DFT results

Formula	Space group	Case	Theory	Remark	Result
AgSCO3F3	R-3	sheet, 1 layer	HSE06+D3(BJ)	doubtful: it includes the strain energy of another functional's geometry	formation energy -1.31 eV atom⁻¹
ordered NbAs₀.₅P₀.₅	No. 5	W on the Nb site (site 3 of 5), 1 out of 16	r2SCAN	-	unit-cell edge length a 10.74 Å; b lattice parameter 11.56 Å; unit-cell parameter c 4.801 Å; average of the 6 shortest interatomic distances from the doping site 2.549 Å; per-atom volume change ΔV/V0 -0.691 %
MnAg₈Cu₂	No. 12	-	LDA	-	calculated Eg 0.00 eV
La₂NiCuGe₂ (11-20)	No. 187	8.3 Å thick	MS1	doubtful: it includes the strain energy of another functional's geometry	surface energy γ 1.29 J/m^2
CoO₈Cl₂	No. 148	2D sheet, number of layers: 2	LDA	-	conduction band minimum below the vacuum level 7.15 eV
LaIr4Ge6	I-42m	-	PBEsol	-	volume per atom 17.9 Å³ per atom
PtCu₃ (100)	No. 139	7.4 Å thick	r²SCAN+D3(BJ)+SOC	-	density of states N(E) averaged over approximately EF ± 0.2 eV 0.350 states/eV per atom
Hf₅TeSe₇	No. 8	-	r2SCAN	-	density of states N(E) averaged over approximately EF ± 0.4 eV 0.385 states/eV per atom; ΔE_mix vs. C2/m Hf₅Te₈ and C2/m Hf₅Se₈ 10.16 meV per atom